Simulation summary

| formula | space group | theory | remark | result |
|---|---|---|---|---|
| orthorhombic Pr2Cu2O5 | Pbam | DFT (r2SCAN) | 4f levels left out | energy above hull 15 meV/atom; density 7.41 g/cm³; net moment without 4f moments 0.00 μB per formula unit |
| Sr2P7I | P213 | r²SCAN+rVV10 | - | energy above hull 0.0 meV/atom; cohesive energy 3.83 eV/atom; density 3.50 g/cm³; formation energy with spin-orbit coupling -0.809 eV/atom |